CoGeIrMn (F-43m) / DFT-r2SCAN / DOS near EF (about ±0.4 eV): 0.262 states/eV per atom / DOS spin polarization near EF: 76.82 % / maximum local spin moment: 3.545 μB
Ge6Nb2Ta (C222), tin substitutional on tantalum (SnTa), 1 in 4 / DFT-HSE06 / DOS near EF (about ±0.4 eV): 0.297 states/eV per atom
Ti6CuGa2 (P-62m) / DFT-r2SCAN / DOS near EF (about ±0.4 eV): 1.049 states/eV per atom
Ta3NbCo8 (P-4m2) / MS-B86bl / DOS near EF (about ±0.4 eV): 1.112 states/eV per atom / DOS spin polarization near EF: 3.77 % / maximum local spin moment: 1.315 μB
Ta4V2C3 (P3m1), neutral Ta interstitial, 36-atom cell / DFT-PBEsol / DOS near EF (about ±0.4 eV): 0.490 states/eV per atom
1T-SiTe2 (P-3m1), Cl substituting for Te, 1 in 18 / HSE06+D3(BJ) / DOS near EF (about ±0.4 eV): 0.231 states/eV per atom
Sc5GeTe5 (P-1), I substituting for Te (site 3 of 3), 1 in 15 / DFT-r2SCAN / DOS near EF (about ±0.4 eV): 0.357 states/eV per atom
Nb2PtS8Sn, neutral sulfur vacancy (VS) (site 1 of 8) in a sheet, 36-atom cell / GFN1-xTB (tight binding) / DOS near EF (about ±0.4 eV): 0.485 states/eV per atom
Sc6Sn2N (Fm-3m), neutral Sc interstitial, 36-atom cell / r²SCAN+SOC / DOS near EF (about ±0.4 eV): 0.961 states/eV per atom
InTi3 (Pm-3n), neutral indium vacancy (VIn), 32-atom cell / DFT-HSE06 / DOS near EF (about ±0.4 eV): 0.977 states/eV per atom
FeS6Ta3 (P6_322), manganese substitutional on iron (MnFe), 1 in 4 / DFT-PBEsol / DOS near EF (about ±0.4 eV): 0.342 states/eV per atom / DOS spin polarization near EF: 12.18 % / total magnetic moment per cell: 6.384 μB / maximum local spin moment: 3.832 μB
Hf2Mo4CN5 (C2), neutral N vacancy (site 2 of 3), 36-atom cell / DFT-HSE06 / DOS near EF (about ±0.4 eV): 0.289 states/eV per atom
SrTiIr (P4/nmm) / OFR2 / DOS near EF (about ±0.4 eV): 0.899 states/eV per atom
A15 IrV3 (Pm-3n), platinum substitutional on iridium (Pt_Ir), 25% Pt / DFT-r2SCAN / DOS near EF (about ±0.4 eV): 0.837 states/eV per atom
BaHg2 (Imma) / DFT-PBEsol / DOS near EF (about ±0.4 eV): 0.692 states/eV per atom
HfMo4N8W3 (Pm), selenium substitutional on nitrogen (SeN) (site 2 of 8), 1 in 16 / DFT-r2SCAN / DOS near EF (about ±0.4 eV): 0.321 states/eV per atom